{"compound": "monoclinic hafnia", "system": "Sr-Zr pair (Sr_Hf–Zr_Hf), charge -1, spin 1/2, about C1 symmetry, nucleus: O with 2 Hf at 2.03 to 2.10 Å, 1 O at 2.09 Å and 1 Sr at 2.37 Å, with the most spin", "method": "DD-PBE0 on HSE06 geometries", "isotropic ¹⁷O HFCC [MHz]": -50.3, "axial component of the ¹⁷O hyperfine tensor, (A∥ − A_iso)/2 [MHz]": -90.9, "¹⁷O quadrupole coupling constant [MHz]": -9.17, "Voronoi atomic spin population ρ [electrons]": 0.558}
{"compound": "corundum (aluminum oxide)", "system": "Ge-Zn pair (Ge_Al–Zn_Al), charge -1, spin 1/2, about C3 symmetry, nucleus: O with 4 Al at 1.83 to 2.00 Å, 4.24 Å from the atom with the most spin, mean of 3 alike", "method": "DD-PBE0 on HSE06 geometries", "remark": "this charge is never the stable one", "isotropic ¹⁷O HFCC [MHz]": -5.93, "axial component of the ¹⁷O hyperfine tensor, (A∥ − A_iso)/2 [MHz]": -0.77, "¹⁷O quadrupole coupling constant [MHz]": 2.19, "Voronoi atomic spin population ρ [electrons]": 0.005}
{"compound": "HZO (HfZrO4)", "space_group": "Pc", "system": "N-Ta pair (N_O–Ta_Hf), polar orthorhombic phase, Hf and Zr in alternate (001) planes, charge +1, spin 1/2, on the O site with 2 Hf and 1 Zr at a mean 2.11 Å, about C1 symmetry, nucleus: O with 1 Ta at 2.15 Å, 2 Zr at 2.17 to 2.31 Å, 1 Hf at 2.18 Å and 1 O at 2.46 Å, 2.63 Å from the atom with the most spin", "method": "DD-PBE0 on HSE06 geometries", "remark": "this charge is never the stable one", "isotropic ¹⁷O HFCC [MHz]": -18.4, "axial component of the ¹⁷O hyperfine tensor, (A∥ − A_iso)/2 [MHz]": -7.67, "¹⁷O quadrupole coupling constant [MHz]": -2.61, "Voronoi atomic spin population ρ [electrons]": 0.045}
{"compound": "monoclinic zirconium dioxide", "system": "Ge-N pair (Ge_Zr–N_O), charge 0, spin 1/2, on the O site with 3 Zr at a mean 2.09 Å, about C1 symmetry, nucleus: O with 1 Ge at 2.00 Å and 3 Zr at 2.18 to 2.34 Å, 2.9 Å from the atom with the most spin", "method": "DD-PBE0 on HSE06 geometries", "remark": "this charge is never the stable one", "isotropic ¹⁷O HFCC [MHz]": -3.11, "axial component of the ¹⁷O hyperfine tensor, (A∥ − A_iso)/2 [MHz]": -2.80, "¹⁷O quadrupole coupling constant [MHz]": -3.41, "Voronoi atomic spin population ρ [electrons]": 0.014}
{"compound": "alpha-quartz silicon dioxide", "system": "Hf-N pair (Hf_Si–N_O), charge +2, spin 1/2, about C1 symmetry, nucleus: O with 1 Si at 1.63 Å and 1 Hf at 1.91 Å, 2.74 Å from the atom with the most spin", "method": "r2SCAN on HSE06 geometries", "remark": "in a test radical the isotropic part was over 25% off the all-electron value", "isotropic ¹⁷O HFCC [MHz]": -7.85, "axial component of the ¹⁷O hyperfine tensor, (A∥ − A_iso)/2 [MHz]": -3.80}